Formula, Space group, Method, Temperature coefficient of resistivity at 300 K [% per K], Resistivity ρ at T = 77 K [μΩ cm], Resistivity of a 8 nm nanowire along the most favorable of the three axes at 300 K [μΩ cm], Current-weighted MFP at 300 K [nm], Drude momentum relaxation time at 300 K [fs], Electronic thermal conductivity from the Wiedemann–Franz law at 300 K [W/(m·K)]
SnTbGe, Cmcm, r2SCAN, 0.35, 3.7, 23, 8.3, 9.2, 38
NbSiAs, P4/nmm, r2SCAN, 0.38, 5.3, 87, 13, 26, 18
ZrTe₄, P4/mcc, r2SCAN, 0.35, 18, 190, 9.6, 19, 8.1
Ti₄InN₃, P6₃/mmc, r2SCAN, 0.45, 4.5, 96, 8.1, 26, 11
Al₁₁Zr₄Ge, Pmmm, r2SCAN, 0.39, 2.0, 31, 11, 15, 40
Lu₃BC₃, Cmcm, r2SCAN, 0.46, 3.9, 80, 13, 25, 16
Sn₂Ir, Fm-3m, PBEsol + SOC, 0.35, 3.5, 30, 7.3, 9.2, 40
Ta2N, P-31m, PBEsol + SOC, 0.37, 4.7, 28, 5.7, 11, 25